glassy InGaZnO4, O atom (bonded to 2 In and 1 Ga; to 3 In and 1 Ga without the defect; 3.25 Å from the defect) at interstitial H (charge +1; as a hydroxyl; nearest metals In at 2.6 Å, In at 2.7 Å, Ga at 3.0 Å, Ga at 3.0 Å and Zn at 3.4 Å) / r²SCAN (remark: such values missed their lab check; a learned potential made the glass) / C_Q(¹⁷O) 4.75 MHz / asymmetry ηQ of the quadrupole coupling tensor 0.26